First-principles data

Si (silicon), Sb on a lattice site paired with C on a lattice site, charge 0, spin 1/2, about C3v symmetry, nucleus: Si with 4 Si at 2.34 to 2.36 Å, 6.38 Å from the atom with the most spin, mean of 3 alike by HSE06 (remark: the isotropic part lacks core polarization) -> isotropic hyperfine interaction with the ²⁹Si nucleus -11.8 MHz, silicon-29 dipolar hyperfine coupling constant (A∥ − A_iso)/2 -1.13 MHz
gas-phase dissociative ionization e⁻ + TiCl3(OMe) → TiCl3⁺ + OCH3 + 2 e⁻ by B2GP-PLYP-D3(BJ)//ωB97X-D3(BJ) (remark: not checked against measurements) -> thermodynamic energy threshold E_thr at 0 K 13.04 eV
gas-phase reaction PhMe → cyclo[C(CH2)CHCHCHCHCH] + H by PBE0-D3(BJ) -> ΔrH(298 K) 360.6 kJ mol⁻¹, ΔS at 298 K and 1 bar 101 J/(mol K)
gas-phase reaction CoCp(CO)2 + SiH(NH2)3 → CoH(CO)2 + Si(NH2)3(cyclo[CHCHCHCHCH]), second reactant: a molecular model of a hydride on nitride; surface modeled: silicon nitride by r2SCAN-D4//ωB97X-D3(BJ) (remark: not checked against measurements; the saddle lies below the separated products; another of the model's groups binds in the highest saddle, which may lie too low) -> transition-state enthalpy relative to the separated reactants at 298 K for the triplet pathway 155.3 kJ mol⁻¹
gas-phase dissociative ionization e⁻ + SiMe3(NMe2) → SiMe2(NMe2)⁺ + CH3 + 2 e⁻ by r2SCAN-D4//ωB97X-D3(BJ) (remark: not checked against measurements) -> thermodynamic energy threshold E_thr at 0 K 9.04 eV
aqueous Si-N bond scission in Si(OH)3-NH2 (a cluster representing silicon nitride) by H3PO4 in the presence of H3O⁺, 3 further explicit waters, etchant at 1 mol/L, its parts already together, associative path by LC-ωPBE-D3(BJ)/SMD//B3LYP-D4 (remark: this method missed its lab check; the change with temperature is unreliable; ωB97M-V's Si-N barriers are far below those from measured etch rates) -> base-10 logarithm of the per-bond Eyring rate in s⁻¹ at 80 °C and a pre-associated etchant concentration of 1 mol L⁻¹ 8.7, base-10 logarithm of the per-bond Eyring rate in s⁻¹ at 160 °C and a pre-associated etchant concentration of 1 mol L⁻¹ 9.7
Ga and Gd co-doped wurtzite AlN (12.5% and 12.5% of cation sites, respectively), stress-free, one quasi-random Al36Ga6Gd6N48 cell, single domain by r2SCAN+rVV10 -> clamped-ion contribution to the piezoelectric constant e33 -0.58 C/m², internal-relaxation part of the piezoelectric stress coefficient e33 2.09 C/m², clamped-ion elastic constant C33 418 GPa
amorphous InGaZnO4, Ga atom (bonded to 4 O at 1.83 to 1.93 Å), defect-free, quenched sample 8 by LAK on r2SCAN geometries (remark: such values missed their lab check; a learned potential made the glass) -> gallium-71 quadrupolar coupling C_Q 21.9 MHz
hydrogen interstitial (H_i) in the vicinity of the interface between HfO2/SiO2 and Si0.75Ge0.25(001) coherently strained to silicon, 0.6 Å into the amorphous SiO2 from interface 4, the lower (001) face of Si0.75Ge0.25 against SiO2, bonded to 2 Si at charge +1, bonded to 1 Si at charge -1, Fermi level at the VBM of Si0.75Ge0.25, against H2 molecules by r²SCAN (remark: one site in one model; its depth differs with its charge; not checked against measurements) -> E_f (q = +1) 1.14 eV, E_f (q = -1) 1.50 eV
corundum (aluminum oxide), H at an interstitial site paired with a missing Al atom, charge 0, spin 1, about C1 symmetry, nucleus: H with 1 O at 0.98 Å, part of the defect, 3.22 Å from the atom with the most spin by DD-PBE0 on HSE06 geometries (remark: the ground state is unsure) -> ¹H isotropic hyperfine coupling constant -0.28 MHz, T(¹H) (A∥ = A_iso + 2T) 2.89 MHz, local spin population from Voronoi analysis 0.004 electrons
otherwise H-terminated Ge(110), reaction CH3* + H* → CH4(g) (recombinative desorption) at two bonded surface atoms (Ge-CH3 and Sn-H), 1.36 nm² cell by r2SCAN+rVV10 (remark: not checked against measurements; the surface rearranged as it relaxed) -> ΔE_rxn (separated products) 0.56 eV, pre-desorption reaction energy (to adsorbed products) 0.41 eV, desorption energy of the gaseous product 0.15 eV
amorphous In-Ga-Zn-O (In:Ga:Zn = 3:1:2), O atom (bonded to 3 In and 1 Zn; to 2 In and 1 Zn without the defect; 2.96 Å from the defect) at interstitial H (charge -1; as H on metal; nearest metals In at 1.7 Å, In at 3.1 Å, In at 3.3 Å, Ga at 3.6 Å and Zn at 3.7 Å) by HSE06 on r2SCAN geometries (remark: such values missed their lab check; a learned potential made the glass; usually not the lowest form at this charge) -> NQCC C_Q for ¹⁷O -3.58 MHz